Simulation summary

crystal, case, theory, remark, piezoelectric coupling coefficient kt^2 [%]
wurtzite GaN co-doped with Ca (8.33% of cation sites) and Si (8.33% of cation sites), "(0001) film, biaxial strain ε = 0%, one quasi-random cation arrangement in a Ga₄₀Ca₄Si₄N₄₈ cell", DFT-LDA, not checked against measurements, 2.0
wurtzite ZnS with Cd on 41.7% of the cation sites, "stress-free, one quasi-random Zn28Cd20S48 cell", DFT-LDA, not checked against measurements, 0.9